compound	symmetry	case	theory	remark	result
(110)-oriented Ag2Nb3 surface	No. 139	9.5 Å thick film	HISS	doubtful: it includes the strain energy of another functional's geometry	surface energy γ 1.85 J/m²
(100)-oriented BrMgSbSe2 surface	No. 12	13.0 Å thick film	HISS+SOC	-	electron affinity (EA) 4.22 eV
Al2As3Ga	No. 6	-	DD-RSH-CAM	-	calculated largest gap near EF 2.059 eV; calculated electronic gap between occupied and empty levels 2.059 eV
TiMo2Se2Te4	P3m1	neutral Te vacancy (site 1 of 4), 36-atom cell	MS0	doubtful: the moment doesn't fit the electron count, so bands are partly filled on this k-mesh	net magnetic moment of the simulation cell (spin only) 0.607 μ_B; largest local spin magnetic moment μ_spin 0.070 μ_B
La4Pt	No. 87	neutral C interstitial (C_i), 25-atom cell, chemical potentials of the pure elements	r2SCAN+D3(BJ)-ATM	-	E_form -0.26 eV
SSeSnZn	No. 156	2D slab, 2-layer slab	r2SCAN+rVV10	-	directionally averaged hole effective mass (harmonic mean) 2.171 m_e
ZrNi2Ge3	I4/mmm	(101) surface, 7.7 Å film	SOGGA	-	density of states within about 0.2 eV of the Fermi energy 0.664 states/eV per atom
MgS	P42/mnm	(100) surface, 10.2 Å film	revTPSS	doubtful: it includes the strain energy of another functional's geometry	surface energy γ 0.44 J/m²
AsGaIn2Sb2	No. 119	-	HSE06	-	calculated electronic gap between occupied and empty levels 0.184 eV
Mg3ZnO4	Cm	(010) surface, 8.2 Å film	r2SCAN+D3(BJ)	-	surface energy γ 1.66 J/m²
BaIrRh2In4	R-3m	(10-10) surface, 5.2 Å film	r2SCAN+SOC	doubtful: it includes the strain energy of another functional's geometry	surface energy γ 1.00 J/m²
Pt5Se8Te2	No. 164	neutral Se-on-Pt antisite (Se_Pt) (site 2 of 3), 45-atom cell, chemical potentials of the pure elements	HSE06+D3(BJ)	doubtful: it includes the strain energy of another functional's geometry	E_form 1.93 eV
Co2P2Zr	No. 164	-	SevenNet-l3i5 (machine-learned potential)	without LO-TO splitting	highest optical phonon frequency at Γ 386 cm⁻¹
Cl2HgO2PbSn	No. 8	-	r2SCAN	-	bulk modulus K 28 GPa
Cd3Zn2S2Se3	R3m	(11-20) surface, 6.1 Å film	r2SCAN	-	electron affinity (EA) 3.85 eV
(001)-oriented BaIn6Pt4 surface	No. 121	10.0 Å thick film	HSE06	-	calculated electronic band gap 0.00 eV